Simulation summary

compound & case & functional & remark & mean Cl-Ge ICOHP (added Cl bonded to 1 Ge) [eV] & mean Cl-Ge bond order ICOBI (added Cl bonded to 1 Ge) \\
\hline
initially bare (110) surface of rutile GeO2 after exchanging 5.6 oxygen atoms per square nanometer for 2 chlorine atoms apiece & 1.07 nm^2 surface supercell & r²SCAN+rVV10 & a rebuilt layer, which a real surface needn't reach; from a provisional projection; sensitive to the slab's thickness & -7.12 & 0.90 \\